Relaxed structures from a DFT study of interstitial O near the interface of orthorhombic Hf0.5Zr0.5O2(100) on amorphous SiO2

They can include metastable forms and reference structures, such as a clean host or a free molecule. Learned potentials proposed many of the starting structures, and made any amorphous part.

A periodic cell (Hf25O175Si37Zr25, charge +1, net moment 1 μB), relaxed in r2SCAN:
262
Lattice="11.3069 0 0 0.0483 11.343 0 0 0 25.8547" pbc="T T T"
O 0.647 1.204 0.016
O 11.16 10.285 0.035
O 2.924 5.948 0.086
O 4.949 7.62 0.127
O 6.735 1.091 0.179
O 9.338 1.854 0.279
O 0.401 6.783 0.321
O 7.299 8.838 0.269
O 4.999 4.193 0.362
Hf 3.444 9.168 0.68
Zr 9.179 4.116 0.969
Hf 1.194 5.032 1.083
Zr 2.483 1.531 1.177
Zr 11.277 8.613 1.196
Zr 4.68 5.859 1.289
Zr 6.831 10.71 1.299
Hf 5.984 2.85 1.36
Hf 8.268 7.386 1.402
Hf 10.463 0.602 1.465
O 6.628 6.226 1.839
O 1.876 8.412 1.785
O 8.793 10.751 1.754
O 4.363 1.677 1.867
O 10.983 3.72 1.868
O 2.891 10.872 1.941
O 2.099 3.316 2.44
O 7.731 3.401 2.445
O 0.912 1.071 2.57
O 3.118 5.594 2.565
O 8.929 5.638 2.596
O 9.925 7.937 2.57
O 4.198 7.998 2.587
O 5.445 10.252 2.601
O 11.012 10.237 2.714
O 6.612 1.143 2.753
O 0.703 6.135 2.942
O 5.296 4.132 2.983
O 7.502 8.656 2.973
O 9.814 1.664 3.115
O 3.078 10.865 3.376
Zr 2.483 7.4 3.592
Zr 0.284 2.893 3.657
Zr 7.088 5.177 3.668
Zr 9.223 9.697 3.748
Zr 4.863 0.666 3.772
Hf 3.454 4.114 4.012
Hf 10.318 6.332 4.041
Hf 5.642 8.668 3.975
Hf 8.029 1.888 4.058
Hf 1.119 10.914 4.116
O 3.573 2.054 4.519
O 10.335 4.261 4.534
O 5.824 6.586 4.454
O 1.237 8.804 4.48
O 8.109 11.149 4.55
O 0.479 1.335 5.104
O 7.312 3.61 5.077
O 2.788 5.863 5.079
O 9.59 8.118 5.076
O 5.074 10.418 5.136
O 1.704 3.592 5.232
O 8.49 5.871 5.234
O 3.947 8.15 5.236
O 10.721 10.409 5.32
O 6.219 1.348 5.35
O 4.705 4.302 5.719
O 0.199 6.539 5.737
O 6.992 8.865 5.674
O 9.181 2.052 5.81
O 2.428 11.103 5.775
Zr 2.338 1.839 6.326
Zr 9.127 4.13 6.341
Zr 4.592 6.398 6.279
Zr 0.094 8.635 6.315
Zr 6.886 10.922 6.354
Hf 8.132 7.463 6.616
Hf 10.378 0.678 6.691
Hf 5.868 2.942 6.702
Hf 1.391 5.167 6.671
Hf 3.669 9.73 6.657
O 6.446 6.257 7.107
O 1.951 8.574 7.13
O 4.167 1.76 7.21
O 10.98 4.005 7.182
O 8.708 10.86 7.209
O 0.857 1.165 7.651
O 7.641 3.471 7.746
O 3.167 5.699 7.687
O 9.91 7.98 7.661
O 5.439 10.266 7.72
O 8.798 5.725 7.861
O 4.305 8.019 7.86
O 11.059 10.244 7.862
O 6.555 1.196 7.999
O 2.025 3.426 7.95
O 7.529 8.588 8.338
O 5.25 3.985 8.439
O 0.775 6.292 8.355
O 3.089 10.842 8.407
O 9.788 1.786 8.459
Zr 6.962 5.26 8.945
Zr 2.534 7.462 8.901
Zr 9.237 9.761 8.933
Zr 4.78 0.671 9.014
Zr 0.212 2.922 8.992
Hf 10.236 6.447 9.208
Hf 1.238 10.858 9.182
Hf 5.717 8.74 9.325
Hf 7.951 1.963 9.391
Hf 3.442 4.068 9.387
O 5.705 6.641 9.693
O 1.226 8.792 9.658
O 10.318 4.385 9.837
O 3.544 1.999 10.018
O 8.302 11.309 9.993
O 0.64 1.245 10.149
O 2.744 5.855 10.276
O 9.631 8.179 10.255
O 5.16 10.492 10.31
O 7.312 3.737 10.432
O 8.427 6.011 10.423
O 10.732 10.409 10.394
O 3.911 8.237 10.553
O 6.205 1.483 10.659
O 1.62 3.578 10.652
O 7.056 8.985 10.949
O 0.027 6.574 11.039
O 4.677 4.329 11.076
O 2.262 10.859 11.149
O 9.174 2.237 11.179
Zr 9.054 4.312 11.527
Zr 4.466 6.439 11.479
Zr 0.171 8.697 11.476
Zr 2.194 1.574 11.557
Hf 10.023 0.443 11.703
Zr 6.769 10.986 11.727
Hf 1.251 5.3 11.891
Hf 8.263 7.592 11.863
Hf 5.911 3.068 12.147
O 6.402 6.425 12.17
O 1.871 8.245 12.301
Hf 3.384 9.547 12.343
O 10.886 4.024 12.532
O 0.29 1.507 12.64
O 8.496 11.139 12.628
O 3.032 5.828 12.873
O 9.92 8.213 12.9
O 3.494 0.977 12.99
O 8.792 5.842 13.023
O 11.009 10.358 12.971
O 5.208 10.397 13.133
O 6.102 1.29 13.177
O 7.453 3.845 13.243
O 4.632 7.788 13.202
O 1.906 3.293 13.304
Si 0.287 2.9 13.439
O 7.311 8.338 13.543
O 4.539 3.429 13.605
Si 6.126 7.289 13.589
Si 4.817 0.51 13.824
O 0.818 5.877 13.811
Si 10.362 9.306 14.042
Si 7.814 5.183 14.168
O 2.723 9.882 14.2
Si 3.173 3.517 14.426
Si 2.298 6.138 14.366
O 6.501 6.069 14.634
O 0.329 8.729 14.836
O 11.007 2.692 14.877
O 9.218 9.618 15.138
O 2.902 4.894 15.217
O 2.565 7.46 15.227
Si 1.897 8.943 15.208
O 4.761 0.649 15.448
O 2.869 2.343 15.502
O 8.688 4.956 15.498
O 0.345 0.263 15.936
Si 11.065 1.744 16.186
Si 4.094 1.802 16.406
O 9.515 7.337 16.418
O 9.524 1.545 16.621
O 5.07 3.102 16.584
Si 9.21 8.925 16.62
Si 9.421 5.753 16.716
O 1.793 9.561 16.723
O 10.822 4.998 17.024
Si 0.523 10.483 17.128
O 0.576 2.611 17.279
O 7.518 3.014 17.389
O 7.785 9.121 17.415
O 10.447 9.649 17.401
Si 6.052 3.505 17.806
O 3.645 1.363 17.908
Si 8.746 2.131 17.905
Si 11.128 3.797 18.084
O 8.648 5.553 18.103
O 6.097 5.085 18.183
O 0.724 0.017 18.465
O 8.173 0.889 18.746
O 9.795 3.082 18.711
Si 7.114 8.885 18.9
Si 7.348 5.764 18.998
O 5.571 2.646 19.095
O 5.52 9.125 19.23
O 0.751 4.337 19.262
O 7.275 7.335 19.273
Si 4.209 1.82 19.378
O 1.278 6.944 19.642
O 7.924 9.859 19.905
Si 0.342 10.992 19.972
Si 8.539 11.34 20.048
O 0.639 9.432 20.123
O 4.544 0.511 20.241
Si 1.18 5.465 20.3
O 10.113 11.267 20.286
O 3.273 2.72 20.367
O 7.527 5.007 20.409
O 3.139 8.695 20.423
Si 1.593 8.24 20.57
Si 4.738 8.808 20.637
O 2.646 5.17 20.9
O 1.133 0.565 20.994
O 5.103 4.405 21.184
O 7.857 0.748 21.306
O 5.286 7.453 21.339
Si 3.584 3.967 21.379
O 0.157 5.515 21.565
Si 6.624 4.581 21.672
Si 4.605 0.146 21.821
O 5.042 9.932 21.777
O 1.123 7.89 22.091
O 7.202 3.194 22.235
Si 1.621 0.688 22.506
Si 7.182 1.606 22.455
O 3.197 0.362 22.568
O 5.666 1.064 22.629
O 6.6 5.739 22.809
Si 0.477 6.556 22.77
Si 5.554 6.977 22.862
O 3.381 3.679 22.972
O 1.371 2.161 23.139
O 0.859 11.036 23.509
O 4.169 6.552 23.571
O 1.654 6.015 23.733
O 10.467 6.735 23.68
O 6.234 8.181 23.738
O 8.072 1.369 23.796
Si 2.439 2.957 24.061
Si 2.862 6.758 24.517
O 2.618 8.31 24.913
O 3.272 2.064 25.143
Si 1.014 11.126 25.107
Si 5.954 8.652 25.237
Si 7.951 1.895 25.291
Si 10.272 6.422 25.272
O 1.734 3.686 25.352
O 10.772 4.78 25.549
O 7.509 3.412 25.648
O 5.243 10.065 25.647
O 2.51 10.822 25.619
O 8.724 5.873 25.827
O 9.729 7.97 25.846

A periodic cell (Hf25O175Si37Zr25), relaxed in r2SCAN:
262
Lattice="11.3069 0 0 0.0483 11.343 0 0 0 25.8547" pbc="T T T"
O 0.644 1.13 0.017
O 9.821 7.949 0.145
O 7.413 8.935 0.149
O 6.751 1.102 0.225
O 0.556 6.827 0.245
O 5.133 7.65 0.151
O 11.267 10.152 0.218
O 9.335 1.906 0.301
O 5.012 4.248 0.328
O 2.539 10.808 0.291
Hf 1.401 5.032 0.756
Hf 3.679 9.178 0.83
Zr 8.983 4.237 0.863
Zr 2.465 1.447 1.289
Hf 5.907 2.846 1.294
Zr 4.664 5.884 1.333
Zr 6.783 10.68 1.34
Hf 10.406 0.536 1.436
Hf 8.185 7.457 1.353
Zr 0.06 8.442 1.471
O 8.765 10.759 1.783
O 4.36 1.755 1.908
O 10.729 3.622 1.925
O 6.603 6.249 1.87
O 2.042 8.711 1.899
O 7.597 3.371 2.399
O 0.048 4.864 2.419
O 2.864 5.587 2.436
O 5.114 10.156 2.358
O 0.724 1.091 2.531
O 2.051 3.206 2.476
O 8.836 5.615 2.562
O 4.261 7.802 2.592
O 9.677 7.964 2.625
O 6.525 0.981 2.798
O 7.343 8.878 2.842
O 11.007 10.178 2.805
O 5.179 4.265 2.936
O 2.894 11.321 2.98
O 9.72 1.623 3.133
O 0.596 7.013 3.058
Zr 2.481 7.488 3.64
Zr 4.652 0.643 3.717
Zr 0.217 2.861 3.689
Zr 7.041 5.172 3.666
Zr 9.215 9.734 3.772
Hf 5.635 8.656 3.947
Hf 7.946 1.854 4.039
Hf 3.356 4.14 3.951
Hf 10.267 6.286 3.988
Hf 1.214 10.974 4.062
O 5.861 6.623 4.482
O 3.594 2.155 4.577
O 10.25 4.235 4.584
O 1.449 9.001 4.629
O 8.092 11.165 4.597
O 2.771 5.882 5.024
O 5.059 10.382 5.02
O 0.493 1.348 5.104
O 7.268 3.605 5.059
O 9.599 8.132 5.086
O 1.644 3.635 5.236
O 8.456 5.889 5.225
O 3.959 8.143 5.258
O 10.706 10.432 5.332
O 6.152 1.343 5.376
O 7.012 8.877 5.624
O 4.686 4.344 5.7
O 0.18 6.551 5.71
O 2.542 11.223 5.732
O 9.139 2.052 5.809
Zr 2.324 1.9 6.333
Zr 9.09 4.127 6.338
Zr 4.587 6.387 6.277
Zr 0.075 8.672 6.288
Zr 6.858 10.939 6.323
Hf 8.13 7.481 6.599
Hf 3.624 9.735 6.622
Hf 10.349 0.686 6.673
Hf 5.825 2.955 6.672
Hf 1.348 5.198 6.666
O 6.433 6.294 7.12
O 10.949 4.028 7.197
O 1.926 8.61 7.169
O 8.676 10.886 7.223
O 4.134 1.827 7.255
O 0.831 1.182 7.643
O 7.595 3.482 7.742
O 3.127 5.729 7.664
O 9.896 8.001 7.666
O 5.384 10.281 7.657
O 8.779 5.74 7.86
O 4.282 8.033 7.877
O 11.038 10.259 7.865
O 6.526 1.201 8.011
O 1.995 3.456 7.965
O 7.505 8.623 8.321
O 5.225 4.039 8.432
O 0.751 6.319 8.358
O 3.062 10.865 8.397
O 9.763 1.809 8.463
Zr 6.945 5.275 8.936
Zr 2.517 7.478 8.9
Zr 9.218 9.782 8.924
Zr 4.749 0.684 8.995
Zr 0.187 2.935 8.989
Hf 10.214 6.469 9.202
Hf 1.219 10.876 9.175
Hf 5.7 8.749 9.303
Hf 7.922 1.976 9.381
Hf 3.429 4.077 9.386
O 5.699 6.661 9.706
O 1.22 8.816 9.673
O 10.309 4.405 9.844
O 3.531 2.016 10.026
O 8.286 11.327 10.002
O 0.63 1.259 10.153
O 2.742 5.864 10.274
O 9.616 8.198 10.257
O 5.169 10.502 10.274
O 7.302 3.752 10.435
O 8.414 6.027 10.423
O 10.714 10.429 10.395
O 3.901 8.25 10.575
O 6.188 1.502 10.668
O 1.602 3.593 10.664
O 11.325 6.592 11.036
O 7.043 8.992 10.95
O 4.67 4.336 11.084
O 9.163 2.253 11.182
O 2.263 10.876 11.155
Zr 9.05 4.326 11.521
Zr 4.468 6.447 11.483
Zr 0.157 8.714 11.468
Zr 2.185 1.592 11.558
Hf 10.008 0.462 11.704
Zr 6.764 10.999 11.708
Hf 1.241 5.318 11.888
Hf 8.255 7.607 11.861
Hf 5.917 3.084 12.151
O 6.403 6.418 12.184
O 1.849 8.259 12.316
Hf 3.367 9.547 12.335
O 10.881 4.039 12.543
O 8.486 11.146 12.629
O 0.277 1.526 12.652
O 3.02 5.846 12.871
O 9.918 8.225 12.904
O 3.489 1.015 12.997
O 8.802 5.857 13.018
O 11.008 10.375 12.972
O 5.189 10.413 13.105
O 6.1 1.301 13.18
O 4.636 7.78 13.222
O 1.915 3.305 13.307
O 7.47 3.853 13.257
Si 0.294 2.921 13.446
O 7.309 8.342 13.549
O 4.553 3.456 13.619
Si 6.132 7.283 13.601
Si 4.81 0.52 13.812
O 0.812 5.887 13.819
Si 10.372 9.318 14.039
Si 7.847 5.193 14.175
O 2.731 9.894 14.205
Si 3.182 3.532 14.429
Si 2.294 6.153 14.366
O 6.534 6.074 14.653
O 0.338 8.753 14.846
O 11.06 2.73 14.905
O 9.233 9.617 15.143
O 2.904 4.911 15.217
O 2.561 7.472 15.235
Si 1.906 8.961 15.218
O 4.757 0.641 15.44
O 2.889 2.365 15.516
O 8.753 4.977 15.491
O 0.417 0.305 15.971
Si 11.126 1.781 16.212
Si 4.111 1.796 16.408
O 9.581 7.346 16.464
O 9.584 1.571 16.636
O 5.113 3.075 16.593
Si 9.264 8.937 16.628
Si 9.473 5.755 16.732
O 1.818 9.579 16.736
O 10.875 5.015 17.083
Si 0.572 10.523 17.165
O 0.629 2.641 17.315
O 7.553 2.973 17.43
O 7.831 9.122 17.406
O 10.482 9.699 17.4
Si 6.083 3.469 17.825
O 3.665 1.349 17.909
Si 8.806 2.119 17.936
Si 11.174 3.807 18.141
O 8.664 5.51 18.088
O 6.118 5.053 18.19
O 0.764 0.06 18.512
O 9.836 3.082 18.747
O 8.29 0.848 18.771
Si 7.157 8.856 18.877
Si 7.376 5.734 18.994
O 5.598 2.605 19.106
O 7.35 7.31 19.25
O 5.553 9.056 19.161
Si 4.249 1.755 19.39
O 0.779 4.301 19.353
O 1.506 6.822 19.709
O 0.767 9.312 19.871
O 7.926 9.835 19.908
Si 0.427 10.874 19.994
Si 8.627 11.276 20.064
O 4.612 0.413 20.189
O 10.187 11.082 20.309
O 3.334 2.597 20.44
O 7.546 4.971 20.4
Si 1.265 5.383 20.418
Si 1.688 8.198 20.541
O 3.231 8.685 20.501
Si 4.842 8.756 20.608
O 2.66 4.981 21.094
O 1.183 0.276 21.164
O 5.153 4.294 21.247
O 8.012 0.72 21.33
O 5.407 7.389 21.273
Si 3.653 3.798 21.517
O 0.192 5.574 21.625
Si 6.679 4.522 21.684
O 5.263 9.872 21.712
Si 4.733 0.06 21.773
O 1.057 8.005 22.031
O 7.33 3.16 22.237
O 5.758 1.046 22.54
Si 7.282 1.57 22.451
O 3.352 0.156 22.564
Si 1.778 0.47 22.644
O 6.674 5.698 22.803
Si 0.491 6.672 22.787
Si 5.663 6.962 22.816
O 3.538 3.459 23.094
O 1.535 1.954 23.218
O 4.253 6.613 23.503
O 1.731 6.24 23.715
O 10.49 6.805 23.717
O 6.343 8.174 23.673
O 1.168 10.793 23.732
O 8.099 1.3 23.828
Si 2.572 2.76 24.219
Si 2.985 6.927 24.462
O 2.87 8.457 24.946
O 1.769 3.755 25.208
Si 6.047 8.694 25.153
O 3.323 1.821 25.285
Si 7.958 1.877 25.304
Si 10.289 6.487 25.31
Si 1.129 10.994 25.324
O 7.467 3.409 25.543
O 5.329 10.105 25.539
O 10.677 4.871 25.659
O 8.606 5.992 25.727
O 3.058 6.058 25.848

A periodic cell (Hf25O175Si37Zr25, charge -1, net moment 1 μB), relaxed in r2SCAN:
262
Lattice="11.3069 0 0 0.0483 11.343 0 0 0 25.8547" pbc="T T T"
O 6.419 1.267 0.016
O 3.003 5.89 0.002
O 8.745 5.933 0.046
O 8.834 0.687 0.129
O 4.715 7.798 0.173
O 9.821 7.982 0.172
O 11.342 10.096 0.217
O 5.163 4.293 0.324
O 0.549 6.807 0.296
O 7.198 8.837 0.283
O 2.56 10.892 0.323
Zr 2.421 1.77 0.94
Hf 1.296 4.972 0.903
Zr 6.979 10.896 1.149
Zr 9.284 4.228 1.159
Zr 4.646 5.91 1.343
Hf 10.415 0.471 1.439
Hf 5.97 2.871 1.356
Hf 3.774 9.611 1.372
O 10.463 2.605 1.466
Hf 8.232 7.47 1.453
Zr 0.116 8.435 1.499
O 4.282 1.727 1.816
O 6.539 6.316 1.848
O 2.132 8.585 1.797
O 8.772 10.435 1.919
O 1.962 3.365 2.311
O 11.126 4.806 2.42
O 5.522 10.205 2.436
O 0.993 1.013 2.471
O 7.677 3.39 2.524
O 2.957 5.652 2.527
O 6.584 1.102 2.675
O 8.75 5.686 2.67
O 9.825 7.901 2.688
O 4.337 7.961 2.728
O 11.091 10.177 2.803
O 5.189 4.223 2.949
O 3.141 10.796 3.049
O 0.706 7.007 3.101
O 7.513 8.511 3.169
O 9.726 1.291 3.304
Zr 0.077 2.818 3.37
Zr 4.719 0.64 3.669
Zr 7.025 5.198 3.713
Zr 2.543 7.527 3.695
Zr 9.257 9.711 3.819
Hf 10.374 6.174 3.928
Hf 3.345 4.16 3.989
Hf 1.271 10.995 4.049
Hf 7.959 1.846 4.093
Hf 5.753 8.664 4.065
O 3.507 2.089 4.435
O 10.163 4.061 4.545
O 5.813 6.582 4.554
O 7.974 11.09 4.585
O 1.461 8.998 4.662
O 0.497 1.405 5.033
O 7.243 3.638 5.125
O 2.785 5.92 5.087
O 5.074 10.426 5.071
O 1.669 3.674 5.211
O 9.596 8.168 5.186
O 6.138 1.379 5.308
O 8.508 5.879 5.264
O 3.997 8.158 5.345
O 10.764 10.453 5.318
O 4.629 4.3 5.705
O 0.157 6.503 5.719
O 6.95 8.857 5.816
O 2.522 11.232 5.752
O 9.051 2.009 5.882
Zr 2.289 1.929 6.269
Zr 9.088 4.123 6.343
Zr 4.59 6.399 6.326
Zr 0.082 8.674 6.28
Zr 6.852 10.963 6.344
Hf 10.377 0.696 6.631
Hf 8.18 7.466 6.625
Hf 3.631 9.757 6.633
Hf 5.829 2.966 6.678
Hf 1.364 5.192 6.664
O 6.445 6.264 7.146
O 4.131 1.808 7.204
O 10.956 4.017 7.185
O 1.932 8.605 7.194
O 8.694 10.867 7.214
O 0.834 1.201 7.613
O 3.139 5.72 7.715
O 9.93 8.007 7.722
O 5.386 10.29 7.696
O 7.605 3.493 7.782
O 11.053 10.272 7.849
O 8.795 5.746 7.892
O 4.284 8.039 7.922
O 6.532 1.213 7.984
O 2.002 3.456 7.953
O 5.223 4.034 8.436
O 0.757 6.31 8.379
O 7.535 8.603 8.406
O 3.063 10.872 8.418
O 9.774 1.804 8.477
Zr 6.95 5.292 8.946
Zr 2.508 7.494 8.912
Zr 9.232 9.792 8.916
Zr 4.74 0.702 8.973
Zr 0.183 2.947 8.968
Hf 10.223 6.492 9.223
Hf 1.216 10.885 9.161
Hf 5.707 8.767 9.317
Hf 7.93 1.993 9.371
Hf 3.417 4.112 9.368
O 5.691 6.671 9.729
O 1.209 8.828 9.694
O 10.307 4.415 9.853
O 3.532 2.035 10.014
O 8.281 11.335 10.01
O 0.649 1.272 10.129
O 2.734 5.887 10.299
O 9.611 8.224 10.3
O 5.165 10.531 10.281
O 7.297 3.767 10.45
O 8.412 6.048 10.441
O 10.717 10.452 10.392
O 6.185 1.524 10.647
O 1.595 3.612 10.646
O 3.897 8.274 10.609
O 7.007 9.006 11.011
O 4.66 4.356 11.079
O 11.324 6.614 11.057
O 9.154 2.268 11.181
O 2.256 10.887 11.161
Zr 2.186 1.609 11.528
Zr 9.048 4.343 11.519
Zr 4.468 6.469 11.492
Zr 0.147 8.741 11.482
Hf 9.985 0.476 11.693
Zr 6.752 11.022 11.699
Hf 1.241 5.328 11.879
Hf 8.247 7.627 11.879
Hf 5.912 3.103 12.117
O 6.4 6.43 12.205
O 1.835 8.292 12.35
Hf 3.36 9.57 12.339
O 10.87 4.055 12.546
O 0.271 1.54 12.63
O 8.476 11.161 12.636
O 3.009 5.867 12.876
O 9.908 8.246 12.931
O 3.477 1.032 12.988
O 8.794 5.869 13.025
O 10.993 10.404 12.978
O 5.182 10.431 13.117
O 6.09 1.323 13.162
O 4.63 7.79 13.25
O 1.908 3.337 13.267
O 7.459 3.858 13.252
Si 0.296 2.931 13.423
O 4.545 3.476 13.602
Si 6.124 7.289 13.623
O 7.312 8.334 13.599
Si 4.801 0.548 13.798
O 0.796 5.905 13.817
Si 10.355 9.354 14.047
Si 7.825 5.198 14.162
O 2.729 9.919 14.228
Si 3.167 3.564 14.391
Si 2.275 6.175 14.362
O 6.512 6.064 14.667
O 11.105 2.737 14.898
O 0.318 8.796 14.865
O 2.887 4.928 15.208
O 2.534 7.487 15.244
Si 1.892 8.981 15.22
O 9.218 9.675 15.154
O 4.751 0.694 15.428
O 2.841 2.386 15.464
O 8.736 4.982 15.478
O 0.378 0.302 16.011
Si 11.098 1.788 16.198
Si 4.073 1.857 16.358
O 9.556 7.378 16.408
O 5.043 3.164 16.528
O 9.53 1.621 16.552
Si 9.225 8.961 16.619
Si 9.45 5.791 16.691
O 1.798 9.574 16.753
O 10.838 5.029 17.053
Si 0.547 10.505 17.185
O 0.566 2.632 17.34
O 7.49 3.066 17.31
O 7.783 9.124 17.397
O 10.446 9.692 17.423
Si 6.031 3.575 17.735
Si 8.711 2.171 17.823
O 3.621 1.443 17.862
Si 11.093 3.819 18.117
O 6.086 5.159 18.095
O 8.643 5.606 18.06
O 8.13 0.892 18.604
O 0.822 11.33 18.556
O 9.731 3.107 18.683
Si 7.335 5.807 18.938
Si 7.06 8.899 18.858
O 5.557 2.737 19.04
O 5.446 9.052 19.138
Si 4.223 1.863 19.324
O 0.673 4.331 19.339
O 7.286 7.368 19.279
O 1.32 6.903 19.696
Si 8.418 0.046 19.944
O 7.773 9.938 19.868
Si 0.277 10.914 20.022
O 4.605 0.505 20.082
O 0.538 9.337 20.103
O 10.028 11.21 20.164
O 7.492 5 20.315
O 3.315 2.698 20.388
Si 1.152 5.44 20.376
O 3.098 8.756 20.441
Si 1.571 8.229 20.599
Si 4.713 8.813 20.59
O 2.599 5.094 20.976
O 0.943 0.377 21.201
O 7.853 0.907 21.156
O 5.085 4.455 21.228
O 5.228 7.471 21.333
Si 3.589 3.927 21.443
Si 6.63 4.65 21.627
O 0.111 5.556 21.618
O 5.15 9.964 21.649
Si 4.645 0.16 21.67
O 1.121 7.909 22.131
O 7.22 3.286 22.209
Si 7.156 1.694 22.347
O 3.228 0.281 22.37
O 5.637 1.163 22.45
Si 1.668 0.538 22.621
O 6.723 5.858 22.704
Si 0.467 6.58 22.83
Si 5.585 7.001 22.845
O 3.392 3.603 23.016
O 1.415 2.034 23.179
O 4.287 6.35 23.542
O 7.984 1.381 23.68
O 1.699 6.01 23.706
O 1.226 10.791 23.725
O 10.496 6.766 23.777
O 6.105 8.229 23.778
Si 2.544 2.765 24.121
Si 2.981 6.661 24.441
O 2.849 8.3 24.646
O 3.379 1.696 24.965
Si 7.874 1.719 25.232
Si 5.815 8.744 25.275
Si 1.162 10.97 25.328
Si 10.307 6.47 25.389
O 1.89 3.509 25.455
O 10.804 4.806 25.645
O 5.251 10.214 25.657
O 0.59 1.101 25.769
O 7.936 3.23 25.763
